Computed values

Co3Ga2Al (P4/mmm), neutral Co vacancy (next to 4 Al and 4 Ga), 24-atom cell by BEEF-vdW => density of states within about 0.4 eV of the Fermi level 0.516 states/eV per atom, spin polarisation near the Fermi level 3.03 %, net spin moment of the cell 1.185 μB, largest spin moment on one atom 0.329 μB